Simulation summary

According to r2SCAN meta-GGA, the (01-12) surface of MnFe3Si4 (R3) has a γ_surf of 1.91 J/m².

According to r2SCAN+U, zinc-blende CoO (F-43m) has a rigidity modulus of 37 GPa and an elastic modulus of 102 GPa. In the lab, CoO (cubic, Fm-3m) shows a shear modulus of 70 GPa (polycrystal, 293 K) and a Young's modulus of 186 GPa (polycrystal, 293 K).

According to r2SCAN+rVV10, RuSSb (P2_1/c) has a bulk modulus K of 148 GPa.

According to r2SCAN+rVV10, BiNbSb2Te6 (P1) has a formation energy of -0.26 eV per atom.

At the r2SCAN meta-GGA level, B4ScTa (Immm) shows a V/N of 9.4 A^3/atom.

At the r2SCAN+rVV10 level, K3Mn5Al2Ge2O18 (P21) shows a bulk modulus K of 75 GPa.

At the r2SCAN meta-GGA level, GeP2Sr5 (P2_1/c) shows a calculated direct gap Eg^dir of 0.30 eV.

At the r2SCAN meta-GGA level, GdIn2O4 (P21/m) shows a ρ of 7.14 g cm⁻³, an E_compound − E_competing phases of 58 meV atom⁻¹, a cohesive energy (E_coh) of 5.26 eV per atom and a D(EF) of 0.04 per eV per atom.

According to r2SCAN+rVV10, O5Sb2Sn2 (P2_1/c) has a ρ of 6.80 g cm⁻³, an E_compound − E_competing phases of 82 meV atom⁻¹, a cohesive energy (E_coh) of 4.46 eV per atom and a D(EF) of 0.08 per eV per atom.

At the r2SCAN meta-GGA level, Ag2O5Si (I4_1/a) shows a total magnetic moment per atom of 0.00 μB per atom.

According to r2SCAN+U, Fe6Ni3O15Te (R3) has a ρ of 5.69 g cm⁻³ and an E_compound − E_competing phases of 17 meV atom⁻¹.

According to r2SCAN+rVV10, the (11-20) surface of WO3 (P63) has a γ_surf of 0.64 J/m².